First-principles data

We ran r2SCAN+rVV10 on Cr2NiPtN (P4/mmm) and found that its magnetic moment per atom is 1.3 Bohr magnetons per atom.